Calculated properties

At the r2SCAN on HSE06 geometries level, the Ni_Hf defect in monoclinic hafnium(IV) oxide (P2_1/c) (charge -1, spin 1/2, about C1 symmetry, nucleus: Ni with 6 O at 1.86 to 2.22 Å, part of the defect and with the most spin) (remark: transition-metal guests' couplings missed their lab check; the ground state is unsure; much of the isotropic part may be the PAW potential's error; the orbital term is left out, and may be large) shows an isotropic ⁶¹Ni hyperfine coupling a of 42.7 MHz.

According to DD-PBE0 on HSE06 geometries, the Ni_Si defect in elemental silicon (charge -1, spin 1/2, about Cs symmetry, nucleus: Ni with 4 Si at 2.23 to 2.27 Å, part of the defect and with the most spin) (remark: transition-metal guests' couplings missed their lab check; not the lowest state that a search found; the ground state is unsure; much of the isotropic part may be the PAW potential's error; the orbital term is left out, and may be large) has an isotropic ⁶¹Ni hyperfine coupling a of 15.4 MHz.